Computed values

Ru(0001), with a quarter layer of O in hcp hollows (2×2), after adsorbing 7.9 Cl per nm² (1.01 nm² cell) was studied in rev-vdW-DF2//r2SCAN+rVV10 (remark: r2SCAN+rVV10 missed its lab check on level shifts), where its work function equals 6.06 eV and its change in work function from the unmodified surface equals 0.62 eV.